Crystal & Space group & Theory & Remark & Maximum zone-center phonon frequency (no LO-TO splitting) [cm^-1] \\
\hline
VPt4Se8Te2 & P3m1 & rVV10 & without LO-TO splitting & 222 \\